Crystal  Symmetry  Method  Remark  ΔHf [eV per atom]  experiment
Nb2Si  #140  r2SCAN  -  -0.63  -
AuRbS  #187  SCAN+rVV10  -  -0.77  -
V3B4  Immm  HSE06  -  -0.94  formation enthalpy = -0.72047 eV/atom (298 K)
In6Al2P5As3  Cm  vdW-DF3-opt2  doubtful: it includes the strain energy of another functional's geometry  -0.28  -
Hg6CdSe7  #160  SG4  doubtful: it includes the strain energy of another functional's geometry  -0.23  -
K2Ca2SbAs  P4mm  MACE-MPA-0+D3(BJ) (machine-learned potential)  -  -0.85  -
Ga3Zn2Mg  #65  OFR2  -  0.01  -
AlMo2Ti  #216  LDA  -  -0.20  -